Computed values

## Ca2Pd5PtAl4 [Cmmm, No. 65]
HSEsol results
remark: doubtful: the cell and its end members may not have kept one structure
CaPt3Al2–CaPd3Al2 mixing energy (P6/mmm endmembers as reference): -5.218 meV per atom